Computed values

Compound	Symmetry	System	Functional	Remark	Only stable charge state [e]
diamond-cubic Ge	Fd-3m	Bi on Ge's site next to Sn on Ge's site	HSE06	shallow levels aren't counted	1